Crystal & System & Method & Remark & Result \\
\hline
ion-pair production in the gas phase (e + Ni(CO)$_2$(PF$_3$) → Ni(CO)$_2$⁺ + PF$_3$⁻ + e) & - & ωB97M-V//ωB97X-D3(BJ) & not checked against measurements; the double hybrid and the other functionals disagree & thermochemical threshold energy at 0 K 8.83 eV \\
Si$_{0.5}$Ge$_{0.5}$(100) (2×1) reconstruction with one H on each atom of the dimers & etch step (*Ge)SiF3 + HF(g) → *GeH + SiF4(g) (HF breaking the last Si-Ge back bond; once the site has reacted with 2 HF), at a site where one Si atom starts bonded to F at 1.58, F at 1.59, F at 1.59, Ge at 2.37 Å, 1.22 nm² cell & rev-vdW-DF2//r²SCAN+rVV10 & not checked against measurements; one random arrangement of the alloy & adsorption energy before reaction (negative if bound) -0.23 eV; reaction energy (from the separated reactants to the separated products) -1.20 eV; reaction energy (from the separated reactants to the adsorbed products, before desorption) -1.42 eV; desorption energy of the gaseous product 0.22 eV \\
the gas-phase dissociative electron attachment e⁻ + TiEtCl3 → TiCl3⁻ + C2H5 & - & r²SCAN-D4//ωB97X-D3(BJ) & not checked against measurements & thermochemical threshold energy at 0 K 0.32 eV \\
amorphous InGaZnO4 (cooled at 3 K/ps) & In atom (neighbours O at 2.07, 2.08, 2.15, 2.19 and 2.30 Å; nearest metal Ga at 3.04 Å; 4.04 Å from the defect) at an O vacancy (charge +1; the missing O was bonded to 1 In, 1 Ga and 1 Zn; nearest metals Ga at 1.9 Å, In at 2.1 Å, Zn at 2.2 Å, Ga at 3.6 Å and Ga at 3.7 Å) & r2SCAN meta-GGA & not checked against measurements; a learned potential made the glass; this method's Ga and In couplings were 30 to 70% too small in two measured radicals; the isotropic part lacks core polarization; this form is never the stable one in HSE06 & isotropic ¹¹⁵In hyperfine coupling 51.1 MHz; principal ¹¹⁵In hyperfine value (smallest in size) 50.7 MHz; principal ¹¹⁵In hyperfine value (middle in size) 51.0 MHz; principal ¹¹⁵In hyperfine value (largest in size) 51.6 MHz \\
zinc blende GaN with Zn on 8.33% of the cation sites and Hf on 8.33% of the cation sites & stress-free, one quasi-random Ga40Zn4Hf4N48 cell & DFT-LDA & not checked against measurements & lattice constant a 4.498 Å \\
gas-phase dissociation SnMe3(tBu)⁺ → SnMe2(tBu) + CH3⁺ & - & ωB97M-V//ωB97X-D3(BJ) & not checked against measurements & dissociation energy at 0 K 5.14 eV \\
W(110) (clean surface) & reaction Si2Cl6 → Si(SiCl3)Cl2* + Cl* at a full inhibitor layer of (dimethylamino)trimethylsilane (bound by SiMe3(NMe2) → SiC5H14N* + ½ H2; 2.0 per nm²), 1.48 nm² cell, gas at 10 Pa & transition-state theory on optB88-vdW//r²SCAN+rVV10 & not checked against measurements; from a constrained structure, not a true saddle; the inhibitors move aside, over an unknown barrier; the top may be a constrained point on the way into the layer; with estimated vibrations & Arrhenius activation energy of the reaction from the adsorbed state (400 °C) 1.05 eV; log10 of the rate constant of the reaction from the adsorbed state in s⁻¹ (400 °C) 4.4; log10 of the reaction probability per collision (400 °C) -8.5 \\
hydroxylated α-cristobalite SiO$_2$(101) (single silanols, 4.9 OH/nm²) & band of the antisymmetric C-H stretch of CH3 bonded to C (12 modes per cell) at the reacting site after the step O-H* + Mo(NtBu)2(NMe2)2 → O-Mo(NtBu)2(NMe2)* + HNMe2, 1.6 nm² cell & r²SCAN+rVV10 & such values missed their lab check in r2SCAN+rVV10; the product may have lower forms & harmonic wavenumber (intensity-weighted mean) 3100 cm-1; anharmonic wavenumber (Morse estimate) 2972 cm-1; harmonic wavenumber with D in place of H 2296 cm-1 \\